Calculated properties

formula  method  remark  In height above the top atomic layer in charge state 0 [Å]  net Bader charge of In in the 0 charge state [e]  total spin magnetization for charge state -1 [μ_B]  nearest-neighbour In–S distance in charge state -1 [Å]  In height above the top atomic layer in charge state -1 [Å]  net Bader charge of In in the -1 charge state [e]
In adatom defect in free-standing monolayer GaS  HSE06  such sites, shapes and spins missed their lab check  2.29  0.65  0.0  2.75  2.22  0.63